amorphous InGaZnO4, O atom (bonded to 2 Ga and 2 Zn at 1.94 to 2.08 Å), defect-free, quenched sample 6 by LAK on r2SCAN geometries (remark: such values missed their lab check; a learned potential made the glass) → electric quadrupole coupling constant C_Q of the O-17 nucleus -1.79 MHz